Compound  System  Method  Remark  Binding energy with respect to free atomic fluorine for a Fermi level at the 4H-SiC conduction-band edge (positive means favourable) [eV]
F at an O vacancy near the interface of SiO2 with the polar faces of 4H-SiC  2.6 Å inside the amorphous SiO2 layer from interface 1, which it forms with the Si face ((0001)) of 4H-SiC  HISS  one site in one model; the passivant doesn't stay bonded at the defect; not checked against measurements  5.69